As1 Cd3 P1 in #67 by PET-OMAD-S (machine-learned potential) → volume per atom 24 Å3/atom
C4 Ge3 Si5 in #6, +1.2% (100) biaxial strain by PBE → volume per atom 14 Å3/atom